Calculations on VCrH4 (space group No. 141) (species: H2) with r²SCAN yield a decomposition energy per H2 released of 0.15 eV per molecule and a first-stage gravimetric H2 release capacity of 1.88 %.